crystal & symmetry & method & remark & electron effective mass [m0] \\
\hline
GaBNAs & P-6m2 & OFR2 & - & 0.13 \\
KTlTe2 & I4/mcm & HISS & - & 0.23 \\
Sn$_3$GeS$_2$Se$_6$ & P3m1, trigonal & HSE06+D3(BJ) & - & 0.47 \\
KNaLi2Be4SbP3 & Cm & DFT-PBEsol & doubtful & 0.63 \\
Zn$_2$HgCdTe$_4$ & Cm, monoclinic & DFT-r2SCAN & - & 0.07 \\
NaZnAsO4 & I-4 & PBEsol+D3(BJ) & - & 0.42 \\
Mg$_4$S$_2$SeTe & Cm, monoclinic & DFT-r2SCAN & - & 0.27 \\
Sr$_2$BaAs$_2$ & P$\bar{3}$m1, trigonal & DFT-PBEsol & - & 0.63 \\